Calculated properties

With PBE0-D3(BJ)//ωB97X-D3(BJ), we obtain for the insertion reaction RhH(CO)4 + SiHCl → Rh(SiH2Cl)(CO)4 in the gas phase (remark: the same calculation in ωB97M-V missed its lab check on activation energies) an enthalpy barrier at 298 K with respect to the free reactants on the singlet potential energy surface of -41.2 kJ/mol.
With PBE0-D3(BJ)//ωB97X-D3(BJ), we obtain for the oxidative addition Ru(CH2CHCHCH2)(CO)2(g) + CH3CH2I(g) → Ru(CH2CHCHCH2)(C2H5)I(CO)2(g) (remark: the same calculation in ωB97M-V missed its lab check on activation energies; backside and radical paths weren't searched) an enthalpy barrier at 298 K with respect to the free reactants on the singlet potential energy surface of 50.8 kJ/mol.
Calculations on the gas-phase reaction BCl3 + HBr → BBrCl2 + HCl with CCSD(T)//ωB97X-D3(BJ) (remark: the same calculation in ωB97M-V missed its lab check on activation energies; its basis overbinds saddles with such heavy atoms, so the barrier is probably too low) yield an enthalpy barrier at 298 K with respect to the free reactants on the singlet potential energy surface of 98.4 kJ/mol.
With PW6B95-D3(BJ)//ωB97X-D3(BJ), we obtain for the gas-phase oxidative addition RhCl(CO) + H2S → RhH(SH)Cl(CO) (remark: the same calculation in ωB97M-V missed its lab check on activation energies) a ΔH‡(298 K) relative to separated reactants on the triplet surface of 29.4 kJ/mol.
With ωB97M-V//ωB97X-D3(BJ), we obtain for the gas-phase oxidative addition CuI + H2O → CuH(OH)I (remark: this method missed its lab check on activation energies; part of the path wasn't followed, so the barrier may be higher) a ΔH‡(298 K) relative to separated reactants on the triplet surface of 301.9 kJ/mol.
With PW6B95-D3(BJ)//ωB97X-D3(BJ), we obtain for the insertion reaction Sn(CH3)4 + GeH2 → Sn(GeH2CH3)(CH3)3 in the gas phase (remark: the same calculation in ωB97M-V missed its lab check on activation energies) an enthalpy barrier at 298 K with respect to the free reactants on the singlet potential energy surface of -0.1 kJ/mol.
Calculations on the gas-phase silylation ScCp2Cl + SiH4 → Sc(SiH3)CpCl + CpH with PBE0-D3(BJ)//ωB97X-D3(BJ) (remark: not checked against measurements; the saddle lies below the separated products) yield an enthalpy barrier at 298 K with respect to the free reactants on the singlet potential energy surface of 117.3 kJ/mol.
With r2SCAN-D4//ωB97X-D3(BJ), we obtain for the gas-phase reaction Hf(CH3O)(MeCp)2(CH3) + cyclo[NHSiH2NHSiH2] → Hf(NHSiH2NHSiH2(cyclo[C(CH3)CHCHCHCH]))(CH3O)(MeCp)(CH3) (second reactant: a molecular model of a silazane ring of two Si; surface modeled: silicon nitride) (remark: not checked against measurements; another of the model's groups binds in the highest saddle, which may lie too low; a structure keeps a stray imaginary mode; part of the path wasn't followed, so the barrier may be higher) an enthalpy barrier at 298 K with respect to the free reactants on the singlet potential energy surface of 75.3 kJ/mol.
With CCSD(T)//ωB97X-D3(BJ), we obtain for VOCl3 + SiH(CH3)3 → VH(O)Cl2 + SiCl(CH3)3 (gas-phase ligand exchange) (remark: not checked against measurements; its basis overbinds saddles with such heavy atoms, so the barrier is probably too low) an enthalpy barrier at 298 K with respect to the free reactants on the singlet potential energy surface of 72.4 kJ/mol.
Calculations on the gas-phase abstraction Co(tmeda)Cl2 + O → Co(CH3N(CH2)CH2CH2N(CH3)CH3)Cl2 + OH (tmeda: tetramethylethylenediamine) with r2SCAN-D4//ωB97X-D3(BJ) (remark: the same calculation in ωB97M-V missed its lab check on activation energies; the saddle lies below the separated products; spin-contaminated; a far lower saddle may exist) yield a Δ‡H at 298 K (doublet PES, referenced to separated reactants) of -149.2 kJ/mol.
With PBE0-D3(BJ)//ωB97X-D3(BJ), we obtain for the gas-phase silylation MnCp2 + SiH4 → Mn(SiH3)Cp + CpH (remark: not checked against measurements; a ground state's spin is unsure) an activation enthalpy at 298 K (from separated reactants, sextet path) of 109.8 kJ/mol.
Calculations on the gas-phase reaction SiF4 + (CH3)3CNH2 → SiF3NHC(CH3)3 + HF with ωB97M-V//ωB97X-D3(BJ) (remark: this method missed its lab check on activation energies) yield an enthalpy barrier at 298 K with respect to the free reactants on the singlet potential energy surface of 85.8 kJ/mol.
Calculations on GaF3 + SiCl(CH3)3 → GaClF2 + SiF(CH3)3 (gas-phase ligand exchange) with ωB97M-V//ωB97X-D3(BJ) (remark: not checked against measurements) yield an enthalpy barrier at 298 K with respect to the free reactants on the singlet potential energy surface of -36.3 kJ/mol.
Calculations on Ga(C2H5)3 + SiCl(CH3)3 → Ga(C2H5)2Cl + Si(CH2CH3)(CH3)3 (gas-phase ligand exchange) with r2SCAN-D4//ωB97X-D3(BJ) (remark: not checked against measurements) yield an enthalpy barrier at 298 K with respect to the free reactants on the singlet potential energy surface of 102.5 kJ/mol.
Calculations on the gas-phase protolysis SnCl2 + HBr → SnBrCl + HCl with PBE0-D3(BJ)//ωB97X-D3(BJ) (remark: the same calculation in ωB97M-V missed its lab check on activation energies; the saddle lies below the separated products) yield an enthalpy barrier at 298 K with respect to the free reactants on the singlet potential energy surface of -30.4 kJ/mol.
With CCSD(T)//ωB97X-D3(BJ), we obtain for ZrF4 + SiH(CH3)3 → ZrHF3 + SiF(CH3)3 (gas-phase ligand exchange) (remark: not checked against measurements; its basis overbinds saddles with such heavy atoms, so the barrier is probably too low) an enthalpy barrier at 298 K with respect to the free reactants on the singlet potential energy surface of 78.4 kJ/mol.